Computed values

| crystal | system | theory | remark | result |
|---|---|---|---|---|
| H diffusion toward the bulk at the Mo/Si-terminated (110) face of MoSi2 in its tetragonal form | initial state: most stable subsurface site down to 2.15 Å, final state: most stable site 2.15–4.3 Å deep, moving atom: the most weakly adsorbed of 5 H per cell (9.3 nm⁻²), others remain adsorbed | rev-vdW-DF2 | not checked against measurements | overall ΔE‡ (no ZPE correction) 0.60 eV; zero-point energy correction to the barrier 0 eV; kinetic prefactor (300 °C) 8.8e+12 s⁻¹ |
| ferroelectric orthorhombic HfO2 | complex formed by substitutional Sc on the Hf site and substitutional C on the O site (Sc_Hf–C_O), charge 0, spin 1/2, on the O site with 3 Hf at a mean 2.10 Å, about C1 symmetry, nucleus: O with 2 Hf at 2.00 to 2.05 Å and 1 Sc at 2.31 Å, 2.86 Å from the atom with the most spin | DFT-HSE06 | this charge is never the stable one; the electron may be partly the host's own | PAW-sphere p spin population of the atom 0.018 electrons |
| reaction HCOOH* → HCO* + OH* on Ru(0001) precovered with 1.3 cod per nm² | 1.59 nm² cell, cod: 1,5-cyclooctadiene | r2SCAN+rVV10//rev-vdW-DF2 | not checked against measurements | ΔEr (each adsorbed species calculated separately) -0.58 eV |
| Ta_Ga-substituted α-Ga2O3 (R-3c) at an Ta fraction of 1.56% on the Ga site, 6.5×10²⁰ cm⁻³ | q = 0 dopants in a periodic supercell, undoped-host r2SCAN lattice parameters, 1 site symmetry, scalar-relativistic | DFT-r2SCAN | not checked against measurements; another form is close in energy, and other methods may prefer it | band-center energy of the second-lowest Ta d level in the minority-spin conduction band, referenced to the VBM 5.84 eV; lower edge of the second-lowest minority-spin Ta d band in the conduction band relative to the VBM 5.74 eV; E_top − E_VBM of the second-lowest minority-spin Ta d-derived level in the conduction band 5.90 eV; fractional occupancy of the second-lowest Ta d-derived level in the conduction band, minority spin 0.0 %; Ta site share of the second-lowest spin-minority Ta d resonance in the conduction band 48 % |
| reaction Ti(N(CH3)2)3Cp(g) + 2 SiH3N(CH3)2(g) → TiSi2(s) + CpH(g) + 5 CH3NCH2(g) + 5 H2(g) | - | ωB97M(2) with measured sublimation enthalpies and rev-vdW-DF2's formation energy of the solid | the same calculation in ωB97M-V missed its lab check | ΔHr at 298 K 6.19 eV |
| Al-terminated NiAl(100) slab with adsorbed cyclo[C(CHCH3)CHCHCHCH] | - | rev-vdW-DF2 | this method missed its lab check | adsorbate binding energy (negative = attractive) -3.37 eV; formation energy (reference species: CH4(g), H2(g)) 4.91 eV |
| ZrO2:(Mg,Ta) in the polar Pca2₁ phase, on 6.25% and 12.5% of cation sites respectively | σ = 0, Zr26Ta4Mg2O64 SQS (one configuration), monodomain, direction 1 = longest axis, direction 3 = +P defined from the fluorite structure | DFT-PBEsol | not checked against measurements | piezoelectric constant e33 -1.60 C/m2; piezoelectric constant e31 -1.97 C/m2; piezoelectric constant e32 -1.81 C/m2; piezoelectric constant e15 -0.27 C/m2; piezoelectric constant e24 0.77 C/m2 |
| transition state of the gas-phase ligand exchange Pt(acac)2 + Al(CH3)2Cl → Pt(acac)Cl + Al(acac)(CH3)2 | singlet path, step 2 of 2; acac: acetylacetonate | ωB97X-D3(BJ) | - | imaginary-mode wavenumber (magnitude) 42 cm-1; sum of Hirshfeld atomic charges Σq over the fragment from reactant 1 0.19 e |